First-principles data

Calculations on Pt1 S12 Sn1 Ta4 in P-1 with r2SCAN+D3(BJ) yield a mean distance from Sn to its 4 nearest neighbours of 2.512 Å.
With r2SCAN, we obtain for Sn5GeSi6N16 in P1 a mean distance from Sn to its 4 nearest neighbours of 2.025 Å.
Calculations on Li2 Pb1 S2 Se2 Sn1 in P2 with PBEsol yield a mean distance from Sn to its 4 nearest neighbours of 2.467 Å.
With r2SCAN, we obtain for O8 Si1 Sn1 Sr4 in F222 a mean distance from Sn to its 4 nearest neighbours of 1.949 Å.
Calculations on As2 Cd2 Ge1 P2 Sn1 in C2 with r2SCAN yield a mean distance from Sn to its 4 nearest neighbours of 2.572 Å and a mean distance from Ge to its 4 nearest neighbours of 2.393 Å.
With r2SCAN, we obtain for Cd2SnPbAs2Sb2 in C2 a mean distance from Sn to its 4 nearest neighbours of 2.735 Å and a mean distance from Pb to its 4 nearest neighbours of 2.828 Å.